Computed values

* InAlBP₃ (112̄0) surface in P3m1, 5.6 Å thin film: GW (G₀W₀@r2SCAN) calculated minimum direct band gap 1.754 eV
* TiS₅ in Cmcm, free-standing 2D crystal, layer count 2: r²SCAN (remark: doubtful) electron work function 5.24 eV
* Cu₂GaAsSe₄ in I4̄2m: PET-OMat-S (machine-learned potential) average volume per atom 23.8 Å^3/atom
* BaAsF in C2/m: r²SCAN N(E) within ~0.2 eV of EF 0.101 states/eV per atom
* Fe5AlSi4 in P4/mmm, (101) surface, 8.1 Å film: PET-OMat-S (machine-learned potential) surface energy 2.71 J/m²
* Cu₂Al₂S₃Se in C2, Mn substituting for Cu (MnCu), substituted fraction x = 1/8: PBEsol (remark: doubtful: the moment doesn't fit the electron count, so bands are partly filled on this k-mesh) total spin moment ms of the cell 4.111 Bohr magnetons, largest atomic spin magnetic moment 3.513 Bohr magnetons
* Ca2PtAu in P4/mmm: PBEsol lowest optical-branch frequency at the BZ center (negative for an imaginary mode) 62.30 cm⁻¹
* CaFe₂SiP in I4mm, neutral Ca vacancy (VCa), relative to the pure elements, supercell of 25 atoms: LDA (remark: doubtful: it includes the strain energy of another functional's geometry) defect formation energy 5.24 eV
* MgWRh₂ (110) surface in P4/mmm, 4.0 Å thin film: PBEsol electron work function 4.55 eV
* Hf₂FeCu (110) surface in P4/mmm, 8.8 Å thin film: PBEsol net spin moment 0.00 μB per atom
* Mg₄YAu₅ in P4/mmm, Cd substituting for Mg (CdMg) (next to 8 Au and 6 Mg), substituted fraction x = 1/16: SOGGA (remark: doubtful: it includes the strain energy of another functional's geometry) substitution energy 0.70 eV
* Y₅Zr₃N₈ in R3̄m, Bi substituting for Zr (BiZr), substituted fraction x = 1/6: LDA N(E) within ~0.4 eV of EF 0.184 states/eV per atom
* Ge₂BiInTe₅ in P3m1, Sn substituting for In (SnIn), substituted fraction x = 1/4: r2SCAN+rVV10 unit-cell parameter a 4.228 Å, unit cell dimension c 17.62 Å, average distance from the impurity site to the 6 nearest atoms 3.058 Å, relative change in mean atomic volume 0.334 %
* BaCu₂P₂ (100) surface in P4/nmm, 6.3 Å thin film: r²SCAN average nearest-neighbor distance ⟨dNN⟩ 2.540 Å, height difference between the highest and lowest nuclei in the film 4.631 Å, shortest interatomic distance d_min 2.353 Å
* double perovskite Sr₂GdRuO₆, neutral O self-interstitial (Oᵢ), calculated in a cell of 40 atoms: HSE06 (remark: not the ground state) calculated largest spacing between adjacent energy levels near the Fermi level 2.148 eV, calculated HOMO-LUMO energy gap ΔEHL 2.148 eV, total spin moment ms of the cell 40 Bohr magnetons, largest atomic spin magnetic moment 6.912 Bohr magnetons
* Zr₄NbC₄ (001) surface in I4/m, 4.7 Å thin film: r²SCAN surface energy 1.76 J/m²